Simulation summary

compound, system, functional, remark, total spin population on the Hf atoms [electrons], total spin population on the In atoms [electrons], total spin population on the La atoms [electrons], total spin population on the O atoms [electrons]
baddeleyite-type HfO2, "lanthanum-indium pair (La(Hf)–In(Hf)), spin-1/2 center with charge -1 and roughly C1 symmetry", r2SCAN on HSE06 geometries, this charge is never the stable one, -0.02, -0.01, 0.03, 1.00